Simulation summary

crystal & symmetry & method & remark & highest-frequency Γ mode without LO–TO splitting [cm-1] \\
\hline
ordered Al0.2Ga0.8As & I-4 & PET-OMat-S+D3(BJ) (machine-learned potential) & without LO-TO splitting & 350 \\